According to DD-PBE0 on HSE06 geometries, the V$_\text{Ge}$–V$_\text{Ge}$ complex in diamond-cubic Ge (at the measured lattice, charge -1, spin 1/2, about Cs symmetry, nucleus: Ge with 4 Ge at 2.45 to 2.50 Å, 2.5 Å from the atom with the most spin, mean of 2 alike, the higher in isotropic coupling's size of 2 such) (remark: this charge is never the stable one; may be spin-contaminated; the isotropic part lacks core polarization) has an isotropic component of the germanium-73 hyperfine tensor of -12.8 MHz and a b(⁷³Ge) (hyperfine tensor with A∥ = a + 2b) of -2.32 MHz.

According to HSE, Ge on Ga's site next to a vacancy of Ga in wurtzite GaN (P63mc) (charge 0, spin 1, about C1 symmetry, nucleus: Ge with 4 N at 1.79 to 1.91 Å, part of the defect, 5.12 Å from the atom with the most spin) (remark: the isotropic part lacks core polarization) has an isotropic component of the germanium-73 hyperfine tensor of 0.19 MHz and a b(⁷³Ge) (hyperfine tensor with A∥ = a + 2b) of -0.02 MHz.

At the PBEsol on HSE06 geometries level, the V$_\text{O}$–V$_\text{O}$ complex in alpha-quartz GeO$_2$ (charge -1, spin 1/2, about C2 symmetry, nucleus: Ge with 3 O at 1.80 to 1.82 Å, 2.74 Å from the atom with the most spin, mean of 2 alike) (remark: the isotropic part lacks core polarization) shows an isotropic component of the germanium-73 hyperfine tensor of -345 MHz and a b(⁷³Ge) (hyperfine tensor with A∥ = a + 2b) of -4.43 MHz.

At the r²SCAN on HSE06 geometries level, C on Si's site next to a vacancy of Si in zinc-blende SiGe (F-43m) (an ordered alloy, charge +1, spin 1/2, about Cs symmetry, nucleus: Ge with 1 C at 2.07 Å and 2 Si at 2.47 Å, with the most spin) (remark: sensitive to the k-mesh; the isotropic part lacks core polarization) shows an isotropic component of the germanium-73 hyperfine tensor of -135 MHz and a b(⁷³Ge) (hyperfine tensor with A∥ = a + 2b) of -17.9 MHz.

According to PBEsol on HSE06 geometries, the As$_\text{Si}$–Ge$_\text{Si}$ complex in quartz (SiO$_2$) (P3$_2$21) (charge 0, spin 1/2, about C1 symmetry, nucleus: Ge with 4 O at 1.71 to 1.75 Å, part of the defect, 3.0 Å from the atom with the most spin) (remark: this charge is never the stable one; the isotropic part lacks core polarization) has an isotropic component of the germanium-73 hyperfine tensor of 6.95 MHz and a b(⁷³Ge) (hyperfine tensor with A∥ = a + 2b) of 0.24 MHz.

According to DD-PBE0 on HSE06 geometries, Ge on Al's site next to a vacancy of O in alpha-Al2O3 (R-3c) (charge -2, spin 1/2, about C1 symmetry, nucleus: Ge with 2 O at 2.13 to 2.41 Å and 2 Al at 2.34 to 2.36 Å, part of the defect and with the most spin) (remark: the isotropic part lacks core polarization) has an isotropic component of the germanium-73 hyperfine tensor of -428 MHz and a b(⁷³Ge) (hyperfine tensor with A∥ = a + 2b) of -27.8 MHz.

According to PBEsol on HSE06 geometries, Ge on N's site in wurtzite AlN (P63mc) (charge +1, spin 1, about Cs symmetry, nucleus: Ge with 4 Al at 2.28 to 2.42 Å, part of the defect and with the most spin) (remark: the isotropic part lacks core polarization) has an isotropic component of the germanium-73 hyperfine tensor of -1.31 MHz and a b(⁷³Ge) (hyperfine tensor with A∥ = a + 2b) of 15.2 MHz.

According to PBEsol on HSE06 geometries, the Ge$_\text{Si}$–V$_\text{N}$ complex in beta-Si$_3$N$_4$ (P6$_3$/m) (charge -2, spin 1/2, on the N site with 3 Si at a mean 1.74 Å, about Cs symmetry, nucleus: Ge with 3 N at 2.01 to 2.15 Å and 2 Si at 2.43 Å, part of the defect and with the most spin) (remark: the isotropic part lacks core polarization) has an isotropic component of the germanium-73 hyperfine tensor of -502 MHz and a b(⁷³Ge) (hyperfine tensor with A∥ = a + 2b) of -8.25 MHz.

According to r²SCAN on HSE06 geometries, the Ge$_\text{In}$–N$_\text{O}$ complex in bixbyite In$_2$O$_3$ (charge +1, spin 1/2, on the In site with 6 O at a mean 2.18 Å, about C1 symmetry, nucleus: Ge with 5 O at 1.93 to 1.99 Å and 1 N at 1.96 Å, part of the defect, 1.96 Å from the atom with the most spin) (remark: this charge is never the stable one; the isotropic part lacks core polarization) has an isotropic component of the germanium-73 hyperfine tensor of 17.4 MHz and a b(⁷³Ge) (hyperfine tensor with A∥ = a + 2b) of 0.41 MHz.